AlNi4Zn3 in I4/mmm by DFT-r2SCAN -> lattice constant a 3.788 Å, c-axis lattice parameter 12.94 Å, density 8.186 g/cm^3, mean nearest-neighbour distance 2.484 Å, minimum first-shell distance around Al 2.479 Å, longest Al bond length in the first coordination shell 2.679 Å
Cl4Cs2F2Ge in I4/mmm, under biaxial strain of +1% in the (001) plane by DFT-r2SCAN -> lattice constant a 7.125 Å, c-axis lattice parameter 10.21 Å, density 3.320 g/cm^3, mean nearest-neighbour distance 2.426 Å, minimum first-shell distance around Ge 1.798 Å, longest Ge bond length in the first coordination shell 1.798 Å
Ag2CuIn in P4/mmm by DFT-r2SCAN -> lattice constant a 4.015 Å, c-axis lattice parameter 4.196 Å, density 9.673 g/cm^3, mean nearest-neighbour distance 2.839 Å
GaIn3P3Sb in R3m, -1.5% [1-100] uniaxial strain by DFT-r2SCAN -> lattice constant a 4.176 Å, c-axis lattice parameter 41.37 Å, density 4.965 g/cm^3, mean nearest-neighbour distance 2.514 Å, minimum first-shell distance around Sb 2.597 Å, longest Sb bond length in the first coordination shell 2.828 Å
MoN2 in P-6m2, +0.75% biaxial strain in the (0001) plane by DFT-r2SCAN -> lattice constant a 2.931 Å, c-axis lattice parameter 3.870 Å, density 7.148 g/cm^3, mean nearest-neighbour distance 1.630 Å, minimum first-shell distance around N 1.397 Å, longest N bond length in the first coordination shell 1.397 Å
antiperovskite BiMg3N by DFT-r2SCAN -> lattice constant a 4.387 Å, density 5.818 g/cm^3, mean nearest-neighbour distance 2.375 Å
InTi5 in P2/m by DFT-r2SCAN -> lattice constant a 4.149 Å, lattice parameter b 4.106 Å, c-axis lattice parameter 6.610 Å, density 5.500 g/cm^3, mean nearest-neighbour distance 2.870 Å, average nearest-neighbor distance around In (CN = 12) 2.961 Å
sodium indate in I-42d by DFT-r2SCAN (remark: doubtful: two programs disagree under PBEsol) -> lattice constant a 5.451 Å, c-axis lattice parameter 8.314 Å
InGaAsP in P-4m2, +1.5% uniaxial strain along [001] by DFT-HSE06 -> lattice constant a 4.064 Å, c-axis lattice parameter 11.80 Å, density 4.946 g/cm^3, mean nearest-neighbour distance 2.483 Å, minimum first-shell distance around P 2.419 Å, longest P bond length in the first coordination shell 2.552 Å
GaInN4Sc2 in Amm2 by DFT-r2SCAN -> lattice constant a 3.417 Å, lattice parameter b 6.860 Å, c-axis lattice parameter 9.570 Å, density 4.894 g/cm^3, mean nearest-neighbour distance 2.038 Å, minimum first-shell distance around N 1.987 Å
AgLiMoO4 in I-4 by DFT-r2SCAN -> lattice constant a 5.078 Å, c-axis lattice parameter 8.511 Å, density 4.157 g/cm^3, mean nearest-neighbour distance 1.878 Å
ordered W0.75Mo0.25 in Pmm2 by DFT-r2SCAN -> lattice constant a 5.053 Å, lattice parameter b 5.053 Å, c-axis lattice parameter 5.034 Å, density 16.73 g/cm^3, mean nearest-neighbour distance 2.596 Å
Y3AlSe2 in C2/m by DFT-r2SCAN -> lattice constant a 7.099 Å, lattice parameter b 12.87 Å, c-axis lattice parameter 3.991 Å, density 4.972 g/cm^3, mean nearest-neighbour distance 2.910 Å, average nearest-neighbor distance around Al (CN = 6) 2.948 Å
Ti4PdAu in Cmmm by DFT-r2SCAN -> lattice constant a 4.171 Å, lattice parameter b 11.36 Å, c-axis lattice parameter 4.172 Å, density 8.310 g/cm^3, mean nearest-neighbour distance 2.811 Å
ScMo5 in C2/m, at 3 GPa by DFT-r2SCAN -> lattice constant a 10.11 Å, lattice parameter b 3.165 Å, c-axis lattice parameter 6.335 Å, density 9.069 g/cm^3, mean nearest-neighbour distance 2.699 Å, minimum first-shell distance around Sc 2.809 Å
MgCdSe2 in Cm by DFT-r2SCAN -> lattice constant a 14.17 Å, lattice parameter b 4.277 Å, c-axis lattice parameter 7.381 Å, density 4.446 g/cm^3, mean nearest-neighbour distance 2.593 Å, conventional unit-cell parameter β 100.1 deg